Simulation summary

Calculations on the (013) surface of Zr3Zn11 (space group Immm) with r²SCAN (remark: perhaps lowered by a distortion) yield a surface energy γ of 1.6 J/m2. Calculations on the Si₂BP (114) surface (space group #122) with r²SCAN+rVV10 (remark: may be polar) yield a surface energy γ of 1.9 J/m2. Calculations on the rock-salt yttrium phosphide (100) surface with r²SCAN+rVV10 yield a surface energy γ of 1.0 J/m2. With r²SCAN+D4, we obtain for a (312̄) slab of CF₄ (carbon tetrafluoride) (space group #15) a surface energy γ of 0.1 J/m2. With r²SCAN, we obtain for the (010) surface of Y2Te3 (space group Fddd) a surface energy γ of 0.4 J/m2. Calculations on the Ruddlesden-Popper Sr₃Fe₂O₆ (001) surface with r²SCAN+U yield a surface energy γ of 0.8 J/m2. Calculations on the (20-21) surface of CeCuIn (space group P-62m) with r²SCAN yield a surface energy γ of 1.1 J/m2. With r²SCAN, we obtain for the (10-11) surface of MnZnGa (space group P63/mmc) a surface energy γ of 1.1 J/m2. With r²SCAN, we obtain for the (01-13) surface of V2Mn4Al3 (space group P-3m1) a surface energy γ of 2.0 J/m2. With r²SCAN, we obtain for the Zn₂Sn₂AsP₃ (210) surface (space group #5) a surface energy γ of 0.8 J/m2. Calculations on the B₁₀F₁₂ (103) surface (space group #88) with r²SCAN+rVV10 yield a surface energy γ of 0.1 J/m2. Calculations on the Na₄SnO₃ (151̄) surface (space group #9) with r²SCAN yield a surface energy γ of 0.6 J/m2. Calculations on the Zn₂Si₂AsP₃ (101) surface (space group #5) with r²SCAN+rVV10 yield a surface energy γ of 1.1 J/m2. Calculations on the monoclinic gallium(III) sulfide (101̄) surface with r²SCAN yield a surface energy γ of 0.5 J/m2. With r²SCAN, we obtain for the (01-12) surface of LiFe6Ge5 (space group R-3m) a surface energy γ of 1.4 J/m2. Calculations on the Y₃Ni₂Zn₉ (001) surface (space group #71) (nonmagnetic calculation) with r²SCAN yield a surface energy γ of 1.1 J/m2. Calculations on the (100) surface of BeGeP2 (space group I-42d) with r²SCAN yield a surface energy γ of 1.2 J/m2. Calculations on the FeSbO₃ (201) surface (space group #62) with r²SCAN+U (remark: perhaps lowered by a distortion) yield a surface energy γ of 0.3 J/m2. With r²SCAN+D4, we obtain for a (100) slab of P₄S₁₀ (phosphorus pentasulfide) (space group #2) a surface energy γ of 0.1 J/m2. Calculations on a (101̄1) slab of RbMgI₃ (rubidium magnesium iodide) (space group #194) with r²SCAN+rVV10 yield a surface energy γ of 0.2 J/m2. With r²SCAN+U, we obtain for the NaCrSi₂O₆ (100) surface (space group #15) a surface energy γ of 1.4 J/m2. Calculations on the Bi₂CoFeO₆ (103) surface (space group #99) with r²SCAN yield a surface energy γ of 0.9 J/m2. With r²SCAN+U, we obtain for the ZnFeRhO₄ (211) surface (space group #74) (remark: may be polar) a surface energy γ of 1.6 J/m2. Calculations on the YTaN₂ (010) surface (space group #62) with r²SCAN yield a surface energy γ of 2.1 J/m2. Calculations on the BaAuO₂ (021) surface (space group #12) with r²SCAN yield a surface energy γ of 0.6 J/m2. With PBEsol, we obtain for the Heusler MgNi₂In (111) surface (space group #225) (nonmagnetic calculation) a surface energy γ of 1.6 J/m2. Calculations on the HgAl₂S₄ (110) surface (space group #227) with r²SCAN yield a surface energy γ of 0.6 J/m2. Calculations on a (101) slab of BaS₃ (barium trisulfide) (space group #113) with r²SCAN yield a surface energy γ of 0.4 J/m2. With r²SCAN, we obtain for the Y₃Au (021) surface (space group #62) a surface energy γ of 1.1 J/m2. With r²SCAN+rVV10, we obtain for the CdSbP (130) surface (space group #5) (remark: may be polar) a surface energy γ of 0.6 J/m2. Calculations on a (110) slab of Y₂(SeO₃)₂(SeO₄) (space group #15) with r²SCAN yield a surface energy γ of 0.4 J/m2. With r²SCAN+rVV10, we obtain for a (100) slab of POBr₂F (phosphoryl dibromide fluoride) (space group #14) a surface energy γ of 0.1 J/m2.